At the HSE06 level, monoclinic strontium dioxide (SrO₂) (C2/c) shows a calculated smallest direct gap of 5.20 eV.